Calculated properties

compound; symmetry; functional; remark; result
Ta2Nb3Mn; R-3m; SG4; -; average DOS within approximately ±0.2 eV of the Fermi level 0.540 states/eV per atom
Ti2TaAl9; Fmmm; rev-vdW-DF2; doubtful: it includes the strain energy of another functional's geometry; heat of formation -0.38 eV/atom